Calculated properties

RhZn2 (Pnma); r²SCAN; calculated Eg: 0.00 eV